formula, space group, method, a [angstrom], b [angstrom], unit-cell parameter c [angstrom]
GeSi₃C₃Sn, Pmm2, PBE, 3.143, 7.385, 4.778